Crystal, Symmetry, Case, Method, Remark, Result
CaMg2Ir, Cmcm, "Ag substituting for Mg, 1 in 16", HSE06 hybrid DFT, -, density of states within about 0.4 eV of the Fermi level 0.350 states/eV per atom
Mg6Ga5N, #167, -, GAM, -, density of states within about 0.4 eV of the Fermi level 0.283 states/eV per atom
Ag3Cu2Al, #156, "neutral Al_Cu defect (site 2 of 2), 24-atom supercell", r2SCAN meta-GGA, -, density of states within about 0.4 eV of the Fermi level 0.285 states/eV per atom
La8CoCu2, C2/m, -, BEEF-vdW, -, density of states within about 0.4 eV of the Fermi level 1.274 states/eV per atom
Ti7C2N5, #166, "P_N defect (site 3 of 3), doped with 20% phosphorus", MS-B86bl, -, density of states within about 0.4 eV of the Fermi level 0.401 states/eV per atom
TaTi2SnSe8, #156, "neutral V_Se defect (site 5 of 8), 36-atom supercell", rVV10, -, density of states within about 0.4 eV of the Fermi level 0.420 states/eV per atom
Cu2AsO4, I41/amd, -, r2SCAN meta-GGA, -, density of states within about 0.4 eV of the Fermi level 0.297 states/eV per atom; spin polarisation near the Fermi level -99.01 %; largest spin moment on one atom 0.391 μB
Au4Ga3Sb3, P3m1, "Ag substituting for Au (site 3 of 4), 1 in 12", DFT (PBEsol), -, density of states within about 0.4 eV of the Fermi level 0.362 states/eV per atom
Mn5Si3-type Y5Si3, -, "Hf_Y defect (8-fold site), 1 in every 20 substituted", r2SCAN-L, -, density of states within about 0.4 eV of the Fermi level 0.637 states/eV per atom
Hf4InGaN2, #187, -, HSE06 hybrid DFT, -, density of states within about 0.4 eV of the Fermi level 0.275 states/eV per atom
RuRh2NiAl4, Amm2, -, HSE06 hybrid DFT, -, density of states within about 0.4 eV of the Fermi level 0.191 states/eV per atom
W, -, "La_W defect, doped with 6.25% lanthanum", HSE03, -, density of states within about 0.4 eV of the Fermi level 0.435 states/eV per atom
LaGa6Al, P4/mmm, "neutral H interstitial, 32-atom cell", r2SCAN meta-GGA, -, density of states within about 0.4 eV of the Fermi level 0.322 states/eV per atom
Sc3As2Te, #194, "neutral Te_Sc defect (next to 3 As and 3 Te), 48-atom supercell", r2SCAN+D3(BJ)+SOC, -, density of states within about 0.4 eV of the Fermi level 0.332 states/eV per atom
rhombohedral Sb, R-3m, -, r2SCAN meta-GGA, doubtful, density of states within about 0.4 eV of the Fermi level 0.135 states/eV per atom
A15 Nb3Ir, -, "Lu_Nb defect, doped with 8.33% lutetium", r2SCAN-L, -, density of states within about 0.4 eV of the Fermi level 0.696 states/eV per atom